First-principles data

compound, space group, theory, remark, highest-frequency Γ mode without LO–TO splitting [cm⁻¹]
GaPd2Co2Sb, No. 187, MACE-MPA-0 (machine-learned potential), without LO-TO splitting, 239